Simulation summary

[LDA] BaHf2O6Sr [P4/mmm]: atomic volume = 13.7 Å^3/atom
[PBE+D3(BJ)] AuGaS2 [R3m], two-dimensional structure, number of layers: 1: electronic density of states near the Fermi level (within about 0.2 eV) = 0.192 states/eV per atom